Simulation summary

compound, symmetry, system, method, Bader charge of the P atom (defect charge +2) [e], Bader charge of the P atom (defect charge +1) [e], Bader charge of the P atom (defect charge 0) [e], Bader charge of the P atom (defect charge -1) [e]
luzonite Ga0.75Al0.25As, "P-43m, No. 215", "P-on-Al substitution (P_Al), atomically ordered alloy", r²SCAN, -0.11, -0.02, -0.16, -0.18